First-principles data

Compound, Symmetry, Case, Theory, Remark, Result
Sn2TaSe6, R-3, -, rev-vdW-DF2, -, average volume per atom 26 Å³/atom
Ir4Zn5, -, "(110) film, about 11 Å thick ({100} on the underlying cubic axes)", GGA-PBEsol, -, mean density of states in a window of roughly ±0.2 eV centred on E_F 0.787 states/eV per atom
Zr3YN4, Cmmm, -, BEEF-vdW, -, mean density of states in a window of roughly ±0.4 eV centred on E_F 0.295 states/eV per atom
monoclinic aluminum niobate, -, "Fe replacing Al (Fe_Al), x_Fe = 25%", HSE, -, theoretical max. energy gap near E_F 3.842 eV; theoretical E_gap (HOMO-LUMO) 3.842 eV; total magnetic moment per cell 5 Bohr magnetons; largest local magnetic moment (spin contribution) 4.125 Bohr magnetons
ScAsTe, P4/nmm, -, r²SCAN, -, unit cell dimension a 3.910 Å; cell length c 8.772 Å; crystallographic density D_x 6.128 g/cm3; mean NN distance 2.883 Å; minimum interatomic distance 2.765 Å
Pd6Pt2Nb, C2/m, -, r2SCAN-L, -, mean density of states in a window of roughly ±0.2 eV centred on E_F 0.833 states/eV per atom
Ta2LaKO6, Fm-3m, "Sr replacing K (Sr_K), 1/4 substitution", r²SCAN, -, unit cell dimension a 8.052 Å; mean dopant–neighbour distance over the 12 closest atoms 2.798 Å; change in average atomic volume 0.415 %
CuAg3Co3Ir, P-4m2, "In replacing Ir (In_Ir), 1/4 substitution", GGA-PBEsol, -, mean density of states in a window of roughly ±0.4 eV centred on E_F 1.017 states/eV per atom; near-E_F spin polarization -64.98 %; total magnetic moment per cell 22.53 Bohr magnetons; largest local magnetic moment (spin contribution) 1.802 Bohr magnetons
CsC2N5, C2/c, "(001) facet, 9.0 Å thin film", HSE, -, theoretical minimum direct energy gap 5.966 eV
ReNaF6, Fm-3m, "(001) facet, 12.6 Å thin film", GGA-PBEsol, -, mean density of states in a window of roughly ±0.2 eV centred on E_F 0.943 states/eV per atom; near-E_F spin polarization 100 %; largest local magnetic moment (spin contribution) 1.124 Bohr magnetons
MnSc3S6, R3, "Ti replacing Sc (Ti_Sc) (site 1 of 3), 1/9 substitution", GGA-PBEsol, -, mean density of states in a window of roughly ±0.4 eV centred on E_F 0.264 states/eV per atom; near-E_F spin polarization 70.06 %; total magnetic moment per cell 13 Bohr magnetons; largest local magnetic moment (spin contribution) 3.837 Bohr magnetons
magnesium boron nitride, P4/mmm, "Fe replacing B (Fe_B), 1/8 substitution", HSE12, "doubtful: differences from other cells or methods may come from unequal k-meshes, smearings or other settings", largest local magnetic moment (spin contribution) 2.693 Bohr magnetons
Hg5S2Te3, F222, "I replacing Te (I_Te) (site 1 of 2), 1/9 substitution", GGA-PBEsol, -, ΔE_sub -0.1 eV
NbMnFeAl, F-43m, "(110) surface, 4.2 Å film", r2SCAN+SOC, -, mean density of states in a window of roughly ±0.2 eV centred on E_F 0.638 states/eV per atom; largest local magnetic moment (spin contribution) 3.097 Bohr magnetons; maximum absolute site-resolved orbital moment m_orb 0.045 Bohr magnetons
ZrPd2Cu, Pmmn, "(100) surface, 6.8 Å film", HSE, doubtful: it includes the strain energy of another functional's geometry, γ_surf 1.6 J/m²
K2CsBr3, Immm, -, HSE, -, theoretical band gap E_g 5.4 eV